Simulation summary

When an O atom (neighbours Ga at 1.81 Å (which has 3 O), Ga at 2.07 Å (5 O), In at 2.16 Å (5 O), Zn at 2.34 Å (5 O); 3.1 Å from the defect) at an O vacancy (charge +1; the missing O was bonded to 2 Ga and 1 Zn; nearest metals Ga at 1.6 Å, Ga at 1.8 Å, Zn at 2.5 Å, Ga at 3.4 Å and Zn at 3.5 Å) in amorphous multicomponent oxide with In, Ga and Zn cations in a mole ratio of 1:3:6 is calculated with DFT-r2SCAN (remark: not checked against measurements; a learned potential made the glass; this form is never the stable one in HSE06), the contact hyperfine parameter for O-17 is -15.9 MHz, the principal ¹⁷O hyperfine coupling constant of smallest magnitude is -2.0 MHz, the intermediate-magnitude principal value of the ¹⁷O hyperfine tensor is -2.4 MHz and the principal ¹⁷O hyperfine coupling constant of largest magnitude is -43.3 MHz.

When an O atom (neighbours Zn at 2.03 Å (which has 5 O), Zn at 2.09 Å (4 O), In at 2.15 Å (5 O), In at 2.27 Å (5 O); 2.82 Å from the defect) at an O vacancy (charge +1; the missing O was bonded to 3 In and 1 Ga; nearest metals In at 2.1 Å, In at 2.3 Å, Ga at 2.3 Å, In at 2.5 Å and Ga at 3.4 Å) in amorphous form of InGaZnO$_{4}$ is calculated with DFT-r2SCAN (remark: not checked against measurements; a learned potential made the glass; it may ionize in a larger cell; this form is never the stable one in HSE06), the contact hyperfine parameter for O-17 is -53.6 MHz, the principal ¹⁷O hyperfine coupling constant of smallest magnitude is -46.9 MHz, the intermediate-magnitude principal value of the ¹⁷O hyperfine tensor is -47.2 MHz and the principal ¹⁷O hyperfine coupling constant of largest magnitude is -66.7 MHz.

When an O atom (neighbours Ga at 1.99 Å (which has 5 O), In at 2.08 Å (5 O), In at 2.13 Å (5 O), In at 2.63 Å (6 O); 2.96 Å from the defect) at an O vacancy (charge +1; the missing O was bonded to 1 In, 1 Ga and 1 Zn; nearest metals In at 2.2 Å, Ga at 2.5 Å, Zn at 2.6 Å, Zn at 2.7 Å and In at 3.4 Å) in amorphous multicomponent oxide with In, Ga and Zn cations in a mole ratio of 3:2:1 is calculated with LAK on r²SCAN geometries (remark: not checked against measurements; a learned potential made the glass; it may ionize in a larger cell; this form is never the stable one in HSE06), the contact hyperfine parameter for O-17 is -62.3 MHz, the principal ¹⁷O hyperfine coupling constant of smallest magnitude is -57.0 MHz, the intermediate-magnitude principal value of the ¹⁷O hyperfine tensor is -57.4 MHz and the principal ¹⁷O hyperfine coupling constant of largest magnitude is -72.3 MHz.

We ran HSE06 on r²SCAN geometries on an O atom (neighbours Ga at 1.88 Å (which has 4 O), Ga at 2.08 Å (5 O), In at 2.22 Å (5 O), In at 2.35 Å (6 O); 2.41 Å from the defect) at an O vacancy (charge +1; the missing O was bonded to 1 In and 2 Ga; nearest metals Ga at 1.5 Å, Ga at 1.9 Å, In at 2.4 Å, Ga at 3.5 Å and Ga at 3.5 Å) in amorphous In-Ga-O with In:Ga = 1:2 (remark: not checked against measurements; a learned potential made the glass; this form is never the stable one in HSE06) and found that its contact hyperfine parameter for O-17 is -39.0 MHz, its principal ¹⁷O hyperfine coupling constant of smallest magnitude is -26.9 MHz, its intermediate-magnitude principal value of the ¹⁷O hyperfine tensor is -27.2 MHz and its principal ¹⁷O hyperfine coupling constant of largest magnitude is -62.8 MHz.

We ran HSE06 on r²SCAN geometries on an O atom (neighbours Ga at 1.90 Å (which has 3 O), Zn at 1.93 Å (3 O), Zn at 2.03 Å (4 O), Zn at 2.22 Å (6 O); 2.54 Å from the defect) at an O vacancy (charge +1; the missing O was bonded to 2 Ga and 2 Zn; nearest metals Ga at 1.8 Å, Ga at 1.8 Å, Zn at 2.3 Å, Zn at 2.4 Å and Zn at 3.5 Å) in amorphous Ga-Zn oxide (Ga:Zn = 1:1) (remark: not checked against measurements; a learned potential made the glass; this form is never the stable one in HSE06) and found that its contact hyperfine parameter for O-17 is -81.0 MHz, its principal ¹⁷O hyperfine coupling constant of smallest magnitude is -64.0 MHz, its intermediate-magnitude principal value of the ¹⁷O hyperfine tensor is -64.0 MHz and its principal ¹⁷O hyperfine coupling constant of largest magnitude is -113 MHz.

When an O atom (neighbours Ga at 1.91 Å (which has 4 O), In at 2.05 Å (4 O), In at 2.19 Å (5 O); 3.4 Å from the defect) at an O vacancy holding one H (charge 0; as H on metal; the missing O was bonded to 3 In and 1 Ga; nearest metals In at 1.6 Å, Ga at 2.2 Å, In at 2.3 Å, In at 3.3 Å and Ga at 3.6 Å) in amorphous In-Ga-O with In:Ga = 1:1 is calculated with DFT-r2SCAN (remark: not checked against measurements; a learned potential made the glass; this form is never the stable one in HSE06), the contact hyperfine parameter for O-17 is -37.1 MHz, the principal ¹⁷O hyperfine coupling constant of smallest magnitude is -25.3 MHz, the intermediate-magnitude principal value of the ¹⁷O hyperfine tensor is -25.6 MHz and the principal ¹⁷O hyperfine coupling constant of largest magnitude is -60.6 MHz.

We ran LAK on r²SCAN geometries on an O atom (neighbours Zn at 1.99 Å (which has 4 O), Zn at 2.06 Å (5 O), In at 2.10 Å (5 O), In at 2.19 Å (4 O); 3.26 Å from the defect) at an O vacancy (charge +1; the missing O was bonded to 2 In and 2 Zn; nearest metals In at 2.0 Å, Zn at 2.1 Å, In at 2.5 Å, Zn at 2.6 Å and Zn at 3.4 Å) in amorphous In-Zn-O with In:Zn = 1:5 (remark: not checked against measurements; a learned potential made the glass; it may ionize in a larger cell; this form is never the stable one in HSE06) and found that its contact hyperfine parameter for O-17 is -87.0 MHz, its principal ¹⁷O hyperfine coupling constant of smallest magnitude is -77.0 MHz, its intermediate-magnitude principal value of the ¹⁷O hyperfine tensor is -77.0 MHz and its principal ¹⁷O hyperfine coupling constant of largest magnitude is -107 MHz.

We ran HSE06 on r²SCAN geometries on an O atom (neighbours In at 2.11 Å (which has 5 O), In at 2.19 Å (6 O), In at 2.31 Å (6 O), In at 2.37 Å (4 O); 3.1 Å from the defect) at an O vacancy (charge +1; the missing O was bonded to 4 In; nearest metals In at 2.0 Å, In at 2.3 Å, In at 2.4 Å, In at 2.8 Å and In at 4.0 Å) in amorphous form of In$_{2}$O$_{3}$ (remark: not checked against measurements; a learned potential made the glass; it may ionize in a larger cell; this form is never the stable one in HSE06) and found that its contact hyperfine parameter for O-17 is -74.0 MHz, its principal ¹⁷O hyperfine coupling constant of smallest magnitude is -57.0 MHz, its intermediate-magnitude principal value of the ¹⁷O hyperfine tensor is -58.0 MHz and its principal ¹⁷O hyperfine coupling constant of largest magnitude is -107 MHz.

When an O atom (neighbours Ga at 1.88 Å (which has 3 O), Ga at 1.90 Å (4 O), Ga at 1.92 Å (5 O); 2.95 Å from the defect) at an O vacancy (charge +1; the missing O was bonded to 4 Ga; nearest metals Ga at 1.8 Å, Ga at 2.2 Å, Ga at 2.2 Å, Ga at 2.3 Å and Ga at 3.4 Å) in amorphous form of Ga$_{2}$O$_{3}$ is calculated with DFT-r2SCAN (remark: not checked against measurements; a learned potential made the glass; this form is never the stable one in HSE06), the contact hyperfine parameter for O-17 is -41.3 MHz, the principal ¹⁷O hyperfine coupling constant of smallest magnitude is -31.9 MHz, the intermediate-magnitude principal value of the ¹⁷O hyperfine tensor is -32.2 MHz and the principal ¹⁷O hyperfine coupling constant of largest magnitude is -60.0 MHz.

We ran LAK on r²SCAN geometries on an O atom (neighbours Ga at 1.85 Å (which has 4 O), Zn at 1.96 Å (3 O), Zn at 2.09 Å (5 O), Zn at 2.13 Å (4 O); 3.35 Å from the defect) at an O vacancy (charge +1; the missing O was bonded to 4 Zn; nearest metals Zn at 1.8 Å, Zn at 1.9 Å, Zn at 2.0 Å, Zn at 2.4 Å and Zn at 3.1 Å) in amorphous Ga-Zn-O with Ga:Zn = 1:5 (remark: not checked against measurements; a learned potential made the glass; this form is never the stable one in HSE06) and found that its contact hyperfine parameter for O-17 is -44.3 MHz, its principal ¹⁷O hyperfine coupling constant of smallest magnitude is -35.5 MHz, its intermediate-magnitude principal value of the ¹⁷O hyperfine tensor is -35.6 MHz and its principal ¹⁷O hyperfine coupling constant of largest magnitude is -61.9 MHz.

We ran DFT-r2SCAN on an O atom (neighbours In at 2.19 Å (which has 6 O), In at 2.25 Å (6 O), In at 2.32 Å (5 O), In at 2.35 Å (5 O); 2.6 Å from the defect) at an O vacancy (charge +1; the missing O was bonded to 3 In; nearest metals In at 1.8 Å, In at 2.3 Å, In at 2.7 Å, In at 3.8 Å and In at 3.9 Å) in amorphous multicomponent oxide with In, Ga and Zn cations in a mole ratio of 4:1:1 (remark: not checked against measurements; a learned potential made the glass; it may ionize in a larger cell; this form is never the stable one in HSE06) and found that its contact hyperfine parameter for O-17 is -90.0 MHz, its principal ¹⁷O hyperfine coupling constant of smallest magnitude is -79.0 MHz, its intermediate-magnitude principal value of the ¹⁷O hyperfine tensor is -79.0 MHz and its principal ¹⁷O hyperfine coupling constant of largest magnitude is -112 MHz.

When an O atom (neighbours Ga at 1.90 Å (which has 3 O), Ga at 1.91 Å (4 O), Ga at 1.92 Å (4 O); 3.18 Å from the defect) at an O vacancy holding one H (charge 0; as H on metal; the missing O was bonded to 3 Ga; nearest metals Ga at 1.7 Å, Ga at 1.8 Å, Ga at 2.4 Å, Ga at 3.4 Å and Ga at 3.7 Å) in amorphous Ga-Zn oxide (Ga:Zn = 5:1) is calculated with DFT-r2SCAN (remark: not checked against measurements; a learned potential made the glass; this form is never the stable one in HSE06), the contact hyperfine parameter for O-17 is -49.7 MHz, the principal ¹⁷O hyperfine coupling constant of smallest magnitude is -39.3 MHz, the intermediate-magnitude principal value of the ¹⁷O hyperfine tensor is -39.7 MHz and the principal ¹⁷O hyperfine coupling constant of largest magnitude is -70.2 MHz.

We ran HSE06 on r²SCAN geometries on an O atom (neighbours Ga at 1.83 Å (which has 4 O), Zn at 1.92 Å (3 O), Zn at 1.97 Å (3 O); 3.11 Å from the defect) at an O vacancy (charge +1; the missing O was bonded to 3 In and 1 Zn; nearest metals Zn at 1.9 Å, In at 2.0 Å, In at 2.4 Å, In at 2.7 Å and Zn at 3.5 Å) in amorphous multicomponent oxide with In, Ga and Zn cations in a mole ratio of 2:1:1 (remark: not checked against measurements; a learned potential made the glass; this form is never the stable one in HSE06) and found that its contact hyperfine parameter for O-17 is -38.8 MHz, its principal ¹⁷O hyperfine coupling constant of smallest magnitude is -29.6 MHz, its intermediate-magnitude principal value of the ¹⁷O hyperfine tensor is -29.8 MHz and its principal ¹⁷O hyperfine coupling constant of largest magnitude is -56.9 MHz.

When an O atom (neighbours Zn at 1.99 Å (which has 4 O), Zn at 2.07 Å (4 O), In at 2.18 Å (6 O), In at 2.26 Å (4 O); 2.71 Å from the defect) at an O vacancy (charge +1; the missing O was bonded to 2 In and 1 Zn; nearest metals In at 2.0 Å, Zn at 2.1 Å, In at 2.2 Å, In at 3.1 Å and In at 3.3 Å) in amorphous In-Zn-O with In:Zn = 1:1 is calculated with DFT-r2SCAN (remark: not checked against measurements; a learned potential made the glass; it may ionize in a larger cell; this form is never the stable one in HSE06), the contact hyperfine parameter for O-17 is -43.7 MHz, the principal ¹⁷O hyperfine coupling constant of smallest magnitude is -32.4 MHz, the intermediate-magnitude principal value of the ¹⁷O hyperfine tensor is -32.6 MHz and the principal ¹⁷O hyperfine coupling constant of largest magnitude is -66.0 MHz.

When an O atom (neighbours Ga at 1.81 Å (which has 3 O), Zn at 1.97 Å (4 O), In at 2.10 Å (6 O); 3.04 Å from the defect) at an O vacancy (charge +1; the missing O was bonded to 1 In, 1 Ga and 1 Zn; nearest metals Ga at 1.8 Å, Zn at 1.9 Å, In at 2.4 Å, Zn at 3.3 Å and Zn at 3.4 Å) in amorphous multicomponent oxide with In, Ga and Zn cations in a mole ratio of 2:1:2 is calculated with DFT-r2SCAN (remark: not checked against measurements; a learned potential made the glass; this form is never the stable one in HSE06), the contact hyperfine parameter for O-17 is -35.7 MHz, the principal ¹⁷O hyperfine coupling constant of smallest magnitude is -25.6 MHz, the intermediate-magnitude principal value of the ¹⁷O hyperfine tensor is -26.1 MHz and the principal ¹⁷O hyperfine coupling constant of largest magnitude is -55.5 MHz.

When an O atom (neighbours Zn at 2.00 Å (which has 4 O), In at 2.12 Å (5 O), In at 2.16 Å (4 O), Zn at 2.49 Å (5 O); 2.7 Å from the defect) at an O vacancy (charge +1; the missing O was bonded to 3 In and 1 Zn; nearest metals Zn at 1.7 Å, In at 2.1 Å, In at 2.4 Å, In at 2.7 Å and In at 3.4 Å) in amorphous multicomponent oxide with In, Ga and Zn cations in a mole ratio of 3:1:2 is calculated with LAK on r²SCAN geometries (remark: not checked against measurements; a learned potential made the glass; it may ionize in a larger cell; this form is never the stable one in HSE06), the contact hyperfine parameter for O-17 is -61.5 MHz, the principal ¹⁷O hyperfine coupling constant of smallest magnitude is -45.8 MHz, the intermediate-magnitude principal value of the ¹⁷O hyperfine tensor is -46.0 MHz and the principal ¹⁷O hyperfine coupling constant of largest magnitude is -92.8 MHz.

When an O atom (neighbours Zn at 1.92 Å (which has 3 O), Zn at 1.93 Å (4 O), Zn at 1.96 Å (4 O), Zn at 2.05 Å (5 O); 3.56 Å from the defect) at an O vacancy (charge +1; the missing O was bonded to 1 Ga and 3 Zn; nearest metals Zn at 2.0 Å, Zn at 2.1 Å, Zn at 2.3 Å, Zn at 3.0 Å and Ga at 3.0 Å) in amorphous Ga-Zn-O with Ga:Zn = 1:2 is calculated with LAK on r²SCAN geometries (remark: not checked against measurements; a learned potential made the glass; this form is never the stable one in HSE06), the contact hyperfine parameter for O-17 is -36.2 MHz, the principal ¹⁷O hyperfine coupling constant of smallest magnitude is -27.7 MHz, the intermediate-magnitude principal value of the ¹⁷O hyperfine tensor is -27.8 MHz and the principal ¹⁷O hyperfine coupling constant of largest magnitude is -53.0 MHz.

We ran HSE06 on r²SCAN geometries on an O atom (neighbours Ga at 1.85 Å (which has 3 O), Ga at 1.91 Å (4 O), Ga at 2.04 Å (5 O); 2.05 Å from the defect) at an O vacancy holding one H (charge 0; as H on metal; the missing O was bonded to 2 Ga and 1 Zn; nearest metals Ga at 1.6 Å, Zn at 2.1 Å, Ga at 2.3 Å, Ga at 3.1 Å and Zn at 3.1 Å) in amorphous In-Ga-Zn oxide (In:Ga:Zn = 1:2:1) (remark: not checked against measurements; a learned potential made the glass; this form is never the stable one in HSE06) and found that its contact hyperfine parameter for O-17 is -34.8 MHz, its principal ¹⁷O hyperfine coupling constant of smallest magnitude is -26.0 MHz, its intermediate-magnitude principal value of the ¹⁷O hyperfine tensor is -26.6 MHz and its principal ¹⁷O hyperfine coupling constant of largest magnitude is -51.9 MHz.

We ran HSE06 on r²SCAN geometries on an O atom (neighbours Ga at 1.82 Å (which has 3 O), In at 2.14 Å (5 O), In at 2.20 Å (5 O), Ga at 2.34 Å (5 O); 3.16 Å from the defect) at an O vacancy (charge +1; the missing O was bonded to 1 In and 2 Ga; nearest metals Ga at 1.7 Å, In at 1.9 Å, Ga at 2.3 Å, Ga at 3.2 Å and Ga at 3.4 Å) in amorphous In-Ga oxide (In:Ga = 1:5) (remark: not checked against measurements; a learned potential made the glass; this form is never the stable one in HSE06) and found that its contact hyperfine parameter for O-17 is -36.0 MHz, its principal ¹⁷O hyperfine coupling constant of smallest magnitude is -24.4 MHz, its intermediate-magnitude principal value of the ¹⁷O hyperfine tensor is -24.8 MHz and its principal ¹⁷O hyperfine coupling constant of largest magnitude is -58.9 MHz.

When an O atom (neighbours Ga at 1.82 Å (which has 3 O), Zn at 1.96 Å (4 O), Zn at 2.15 Å (4 O), Zn at 2.26 Å (4 O); 2.37 Å from the defect) at an O vacancy (charge +1; the missing O was bonded to 2 Ga and 1 Zn; nearest metals Ga at 1.7 Å, Ga at 1.8 Å, Zn at 2.2 Å, Zn at 3.0 Å and Ga at 3.0 Å) in amorphous Ga-Zn-O with Ga:Zn = 2:1 is calculated with DFT-r2SCAN (remark: not checked against measurements; a learned potential made the glass; this form is never the stable one in HSE06), the contact hyperfine parameter for O-17 is -38.2 MHz, the principal ¹⁷O hyperfine coupling constant of smallest magnitude is -27.4 MHz, the intermediate-magnitude principal value of the ¹⁷O hyperfine tensor is -27.7 MHz and the principal ¹⁷O hyperfine coupling constant of largest magnitude is -59.5 MHz.

When an O atom (neighbours Zn at 1.84 Å (which has 3 O), Zn at 2.00 Å (4 O), Zn at 2.04 Å (4 O), Zn at 2.06 Å (4 O); 2.66 Å from the defect) at an O vacancy holding two H (charge +1; as two H on metals; the missing O was bonded to 4 Zn; nearest metals Zn at 1.7 Å, Zn at 2.0 Å, Zn at 2.5 Å, Zn at 3.2 Å and Zn at 3.5 Å) in amorphous In-Zn-O with In:Zn = 1:3 is calculated with LAK on r²SCAN geometries (remark: a learned potential made the glass; the structure isn't a minimum in HSE06; this form is never the stable one in HSE06), the contact hyperfine parameter for O-17 is -20.9 MHz, the principal ¹⁷O hyperfine coupling constant of smallest magnitude is -8.9 MHz, the intermediate-magnitude principal value of the ¹⁷O hyperfine tensor is -9.1 MHz and the principal ¹⁷O hyperfine coupling constant of largest magnitude is -44.5 MHz.

When an O atom (neighbours Ga at 1.86 Å (which has 3 O), Ga at 1.91 Å (4 O), In at 2.11 Å (5 O); 2.32 Å from the defect) at an O vacancy (charge +1; the missing O was bonded to 1 In, 1 Ga and 1 Zn; nearest metals Ga at 1.7 Å, Zn at 2.0 Å, In at 2.5 Å, Ga at 3.1 Å and In at 3.5 Å) in amorphous multicomponent oxide with In, Ga and Zn cations in a mole ratio of 1:3:2 is calculated with DFT-r2SCAN (remark: not checked against measurements; a learned potential made the glass; this form is never the stable one in HSE06), the contact hyperfine parameter for O-17 is -68.7 MHz, the principal ¹⁷O hyperfine coupling constant of smallest magnitude is -59.1 MHz, the intermediate-magnitude principal value of the ¹⁷O hyperfine tensor is -59.6 MHz and the principal ¹⁷O hyperfine coupling constant of largest magnitude is -87.4 MHz.

When an O atom (neighbours Zn at 1.95 Å (which has 4 O), In at 2.09 Å (4 O), In at 2.14 Å (5 O), In at 2.24 Å (7 O); 3.15 Å from the defect) at an O vacancy (charge +1; the missing O was bonded to 2 In, 1 Ga and 1 Zn; nearest metals Zn at 1.6 Å, In at 1.9 Å, In at 2.4 Å, Ga at 2.6 Å and Ga at 3.7 Å) in amorphous multicomponent oxide with In, Ga and Zn cations in a mole ratio of 2:3:1 is calculated with HSE06 on r²SCAN geometries (remark: not checked against measurements; a learned potential made the glass; it may ionize in a larger cell; this form is never the stable one in HSE06), the contact hyperfine parameter for O-17 is -66.7 MHz, the principal ¹⁷O hyperfine coupling constant of smallest magnitude is -56.1 MHz, the intermediate-magnitude principal value of the ¹⁷O hyperfine tensor is -56.4 MHz and the principal ¹⁷O hyperfine coupling constant of largest magnitude is -87.6 MHz.

We ran HSE06 on r²SCAN geometries on an O atom (neighbours In at 2.14 Å (which has 3 O), In at 2.17 Å (6 O), In at 2.18 Å (5 O), In at 2.41 Å (6 O); 2.83 Å from the defect) at an O vacancy holding one H (charge 0; as H on metal; the missing O was bonded to 2 In and 2 Ga; nearest metals Ga at 1.9 Å, Ga at 2.1 Å, In at 2.2 Å, In at 2.6 Å and Ga at 3.4 Å) in amorphous In-Ga-O with In:Ga = 2:1 (remark: not checked against measurements; a learned potential made the glass; it may ionize in a larger cell; this form is never the stable one in HSE06) and found that its contact hyperfine parameter for O-17 is -90.0 MHz, its principal ¹⁷O hyperfine coupling constant of smallest magnitude is -75.0 MHz, its intermediate-magnitude principal value of the ¹⁷O hyperfine tensor is -75.0 MHz and its principal ¹⁷O hyperfine coupling constant of largest magnitude is -120 MHz.

When an O atom (neighbours Zn at 1.96 Å (which has 4 O), Zn at 1.97 Å (3 O), In at 2.19 Å (6 O), In at 2.41 Å (6 O); 3.52 Å from the defect) at an O vacancy (charge +1; the missing O was bonded to 1 In and 2 Zn; nearest metals Zn at 1.8 Å, In at 2.1 Å, Zn at 2.5 Å, In at 3.5 Å and In at 3.5 Å) in amorphous In-Zn-O with In:Zn = 2:1 is calculated with HSE06 on r²SCAN geometries (remark: not checked against measurements; a learned potential made the glass; this form is never the stable one in HSE06), the contact hyperfine parameter for O-17 is -29.0 MHz, the principal ¹⁷O hyperfine coupling constant of smallest magnitude is -19.8 MHz, the intermediate-magnitude principal value of the ¹⁷O hyperfine tensor is -20.0 MHz and the principal ¹⁷O hyperfine coupling constant of largest magnitude is -47.3 MHz.

When an O atom (neighbours Zn at 2.00 Å (which has 4 O), In at 2.09 Å (4 O), In at 2.15 Å (4 O), In at 2.64 Å (6 O); 2.75 Å from the defect) at an O vacancy (charge +1; the missing O was bonded to 4 In; nearest metals In at 2.2 Å, In at 2.3 Å, In at 2.4 Å and In at 2.7 Å) in amorphous In-Ga-Zn oxide (In:Ga:Zn = 10:1:1) is calculated with LAK on r²SCAN geometries (remark: not checked against measurements; a learned potential made the glass; it may ionize in a larger cell; this form is never the stable one in HSE06), the contact hyperfine parameter for O-17 is -67.7 MHz, the principal ¹⁷O hyperfine coupling constant of smallest magnitude is -59.5 MHz, the intermediate-magnitude principal value of the ¹⁷O hyperfine tensor is -60.0 MHz and the principal ¹⁷O hyperfine coupling constant of largest magnitude is -83.7 MHz.